{"formula": "interstitial H in amorphous In-Sb oxide (In:Sb = 5:1)", "case": "mean over 5 sites with 1 In + 1 Sb around the hydroxyl's O, Fermi level at the conduction band minimum, against ½H2", "xc": "HSE06", "remark": "a learned potential made the glass; not checked against measurements", "formation energy (charge +1) [eV]": -1.29}